Computed values

Q: What does GGA-PBEsol give for wz-GaN:Sr,Hf with 25% Sr and 25% Hf as percentages of all cation sites (stress-free, one quasi-random Ga24Sr12Hf12N48 cell, single domain) (remark: the same calculation in r2SCAN+rVV10 missed its lab check; uncertain, as one strain is very soft)?
A: The piezoelectric charge constant d33 is 19.9 pm/V, the piezoelectric charge constant d31 is -7.7 pm/V and the piezoelectric charge constant d15 is -5.4 pm/V.